First-principles data

In4S4TeSe (space group #44) was studied in hybrid DFT (HSE06), where its mixing energy relative to In2S2Te and In2S2Se in the I41md structure equals 0.920 meV per atom.